Calculated properties

We ran r²SCAN on a Ga atom (bonded to 5 O; to 4 O without the defect; 2.72 Å from the defect) at interstitial H (charge -1; as a hydroxyl; nearest metals Ga at 2.3 Å, Ga at 2.4 Å, Ga at 2.6 Å, Ga at 2.7 Å and Zn at 3.1 Å) in a-Ga-Zn-O (cation ratio Ga:Zn = 5:1) (remark: such values missed their lab check; a learned potential made the glass; metals trap two of the electrons) and found that its ⁷¹Ga quadrupolar coupling constant C_Q is -14.2 MHz and its ηQ is 0.46.

We ran r²SCAN+rVV10//rev-vdW-DF2 on the CH3CHCH2 adsorbate on a Sc/Si-terminated ScSi(010) slab (bulk axes c < a < b) (remark: the same calculation in rev-vdW-DF2 missed its lab check on binding energies) and found that its adsorption Gibbs free energy ΔG_ads(T, p) at T = 200 °C and p = 10 Pa, harmonic approximation is 0.33 eV, its adsorption Gibbs free energy ΔG_ads(T, p) at T = 300 °C and p = 10 Pa, harmonic approximation is 0.59 eV and its adsorption Gibbs free energy ΔG_ads(T, p) at T = 400 °C and p = 10 Pa, harmonic approximation is 0.85 eV.

We ran ωB97M-V/SMD//B3LYP-D4 with no outer waters on the neutral complex [Pt(C3H4N2)(OH)4(H2O)] in water (octahedral, singlet, ligand bound by 1 ring N, protonated at ring N; ligand, in any protonation state: pyrazole) and found that its Pt IAO atomic charge is 1.71 e, its intrinsic atomic orbital charge on the pyrazole ligand is 0.27 e, its OH2 ligand group charge from intrinsic atomic orbital analysis is 0.20 e, its average intrinsic atomic orbital (IAO) charge per OH ligand is -0.55 e and its IAO charge on the most positive H is 0.447 e.

When F_i near the a-Al2O3/a-InGaZnO4 interface (0.2 Å from interface 1 in a-Al2O3, bonded to 2 Al for q = +1 and to 3 Al for q = -1) is calculated with HSE06 (remark: one site in one model; the defect moves or rebonds away from this site), the net magnetic moment (spin only) in charge state +1 is 0.00 μB, the shortest bond length of the F atom, to Al, charge state +1 is 1.742 Å and the intrinsic atomic orbital (IAO) partial charge of F in charge state +1 is -0.48 e.

We ran ωB97X-D3(BJ) on gaseous La(NMe2)2(OH) (name: bis(dimethylamido)(hydroxo)lanthanum) and found that its net atomic charge of lanthanum in the Hirshfeld scheme is 0.94 e, its minimum q_Hirshfeld among the NMe₂ ligands is -0.29 e, its most positive Hirshfeld fragment charge of a dimethylamido (NMe2) ligand is -0.28 e and its hydroxo ligand Hirshfeld charge q(OH) is -0.37 e.

When a Ge dangling bond (backed by three O) with added O near the interface of GeO2 on Ge(001) (3.6 Å into the a-GeO2 from interface 2) is calculated with HSE06 (remark: one site in one model; the passivant also bonds to other atoms; its rebonding leaves an atom further out short of a bond; this method missed its lab check), the a_iso (73Ge, atom with the most spin, q = 0) is -289.0 MHz.

We ran ωB97X-D3(BJ) on the gas-phase elimination of N,N'-dimethylacetamidine from Ir(Me-amd)(CO)2 + HI, forming IrI(CO)2 (HMe-amd: N,N'-dimethylacetamidine, Me-amd: N,N'-dimethylacetamidinate) and found that its ΔS of reaction at 1 bar and 298 K is 45.5 J/(mol K) and its zero-point vibrational energy contribution to the heat of reaction is 13.8 kJ/mol.

When adsorbed atomic B on the (111) surface of Cu (Fm-3m) (unreconstructed vicinal (557), A steps (close-packed, square microfacet), 12.4 Å terraces, B at the step, one per 7.6 Å of step, bonded to 2 step-foot and 2 step-edge Cu) is calculated with PBEsol (remark: converged only to about 0.04 eV), the WF shift vs. the pristine surface is 0.14 eV.

When AlCl3 on the Al/Sc-terminated (111) surface of Al3Sc at an initial Br coverage of 7.7 atoms nm⁻² (surface cell area 1.16 nm²) is calculated with RPBE//rev-vdW-DF2 (remark: a rough estimate, and no saddle), the energy barrier for the molecule to penetrate the adlayer, relative to the gas phase is 2.30 eV.

When an O atom (bonded to 1 In and 3 Zn; 2.69 Å from the defect) at an O vacancy holding two H (charge 0; as two H on metals; the missing O was bonded to 2 In and 2 Zn; nearest metals Zn at 2.1 Å, Zn at 2.1 Å, In at 2.2 Å, In at 2.8 Å and Zn at 3.2 Å) in a-In-Zn-O (cation ratio In:Zn = 1:5) is calculated with r²SCAN (remark: such values missed their lab check; a learned potential made the glass; the sign means little, as η is near 1), the C_Q(¹⁷O) is -1.49 MHz and the ηQ is 0.97.

When polar Pca2₁ Hf0.5Zr0.5O2 containing Ba on 6.25% of cation sites together with compensating O-site vacancies on 3.12% of O sites (0% biaxially strained (111) film, disorder represented by a single Hf15Zr15Ba2O62 SQS, concerted polarization flip via Pbcm as the oxygens pass between cations from one side of their plane to the other) is calculated with r²SCAN+rVV10, the mean anion–cation relative displacement is 0.646 Å and the effective anion charge averaged over the switching path is -2.04 e.

When Ga on Si's site next to S on Si's site in diamond cubic Si (Fd-3m) (in its lowest form at each charge) is calculated with r²SCAN, the min eig(Pij), elastic dipole tensor, q = +1, EF − E_VBM = 0 (positive for expansion) is 1.4 eV, the P2 (principal elastic dipole components ordered P1 ≤ P2 ≤ P3, positive = expansive), q = +1, EF = E_VBM is 1.4 eV and the largest principal value of the elastic dipole tensor in charge state +1 with the Fermi level at the VBM (positive for lattice expansion) is 2.0 eV.

When F diffusion along the coincidence interface of Mo(110) with Si-terminated 3C-SiC(111) (matched at 6:5 surface cells, rotated by 19.5°, SiC strained by 2.3% and 0.2%) is calculated with PBEsol (remark: the same calculation in r2SCAN missed its lab check; an idealized interface), the segregation energy referenced to the solute's lowest-energy site in bulk Mo (negative values favor segregation) is -2.37 eV.

When an O atom (bonded to 2 In and 2 Zn; 3.74 Å from the defect) at interstitial H (charge +1; as a hydroxyl; nearest metals Zn at 2.5 Å, Zn at 2.5 Å, Zn at 2.5 Å, In at 2.7 Å and In at 2.8 Å) in a-In-Zn-O (cation ratio In:Zn = 1:1) is calculated with LAK on r²SCAN geometries (remark: such values missed their lab check; a learned potential made the glass; includes a lasting rearrangement of the glass; the sign means little, as η is near 1), the C_Q(¹⁷O) is -2.74 MHz.

We ran rev-vdW-DF2 on Si2H6 adsorbed on the mixed nickel/silicon-terminated (111) face of NiSi already covered with 2.6 PF3 species per square nanometer (surface cell area 1.16 nm²) and found that its q_ads (Bader) is 0.05 e, its adsorption-induced work function shift Δφ is -0.22 eV and its wavenumber of the stiffest harmonic adsorbate mode is 2181 1/cm.

We ran rev-vdW-DF2 on Cl loss from cyclo[CH(SiCl)CHCHCHCH]* to the surface, giving cyclo[CH(Si)CHCHCHCH]* + Cl*, on Si/Ti-terminated Ti5Si3(0001) (remark: the program warned about an electronic state) and found that its TS Cl···Si distance (bond cleavage) is 2.64 Å, its magnitude of the TS imaginary frequency with the slab atoms held fixed is 65 1/cm, its q_Bader(ads) at the TS is -1.94 e and its E_ZPE(TS) − E_ZPE(IS) is -0.01 eV.